Simulation summary

[DFT-PBE] Hg2Mg3Te6Zn [P3m1]: electron effective mass = 0.07 m₀
[GFN1-xTB (tight binding)] O2Ti-II [Pbcn], [001] axis strained uniaxially by -0.5% (remark: doubtful): electron effective mass = 4.34 m₀; vs measured: unstrained O2Ti (anatase, I41/amd): electron mass = 1 m_e (approximate)